Simulation summary

Compound, Space group, Case, Theory, Remark, Surface formation energy [J/m²]
Zn17CrW18N36, C2/m, (001) surface, r2SCAN, -, 1.8
BaTl8, "I4/mmm, no. 139", (11-3) surface plane, r²SCAN+rVV10, perhaps lowered by a distortion, 0.5
Li2Zn5Si5O16, P1, (1-10) surface, r²SCAN+U, may be polar, 1.1
PbGe3Se4, "Pm, no. 6", (001) surface plane, r²SCAN+rVV10, -, 0.3
Ag2CdSnSeS3, "Pc, no. 7", (10-1) surface plane, r2SCAN, -, 0.3
SrY15Au16, Fm-3m, (111) surface, r2SCAN, -, 1.1
TmIr, Pm-3m, (111) surface, r2SCAN, -, 1.9
double perovskite Sr2ZnWO6, "P2_1/c, no. 14", (100) surface plane, r2SCAN, perhaps lowered by a distortion, 1.1
Zr2CoP, P21/m, "(10-1) surface, no spin", PBEsol, -, 1.7
Ba5Bi2O2, "P4/mmm, no. 123", (102) surface plane, r2SCAN, may be polar, 0.6
Lu2BiO2, "I4/mmm, no. 139", (001) surface plane, r2SCAN, -, 1.0
CaPdCu, "Imma, no. 74", (031) surface plane, r2SCAN, -, 1.1